compound, space group, system, functional, net unpaired spin on all aluminum atoms combined [electrons], net unpaired spin on all fluorine atoms combined [electrons], net unpaired spin on all hafnium atoms combined [electrons], net unpaired spin on all oxygen atoms combined [electrons]
α-aluminum oxide, No. 167, "F–Hf complex (F_O–Hf_Al), charge -1, spin 1/2, about C1 symmetry", PBEsol on HSE06 geometries, 0.22, 0.07, 0.47, 0.24